Computed values

tetragonal HfO2:Ga,V (P42/nmc, 9.38% Ga and 9.38% V relative to all cations) (stress-free, one quasi-random Hf26Ga3V3O64 cell) was studied in r²SCAN+rVV10 (remark: the tetragonal cell is distorted, and is tetragonal only on average), where its effective number of nearest neighbors of Ga equals 4.0, its mean bond length of gallium atoms equals 1.874 Å, its effective number of nearest neighbors of Hf equals 6.3, its mean bond length of hafnium atoms equals 2.113 Å, its effective number of nearest neighbors of V equals 4.6 and its mean bond length of vanadium atoms equals 1.798 Å.
Within r²SCAN+rVV10, zinc blende GaN co-doped with 8.33% Mg and 4.17% Ta on the cation sites (stress-free, one quasi-random Ga42Mg4Ta2N48 cell) is found to have an effective number of nearest neighbors of Ga of 3.9, a mean bond length of gallium atoms of 1.946 Å, an effective number of nearest neighbors of Ta of 4.0, a mean bond length of tantalum atoms of 1.944 Å, an effective number of nearest neighbors of Mg of 4.0 and a mean bond length of magnesium atoms of 2.039 Å.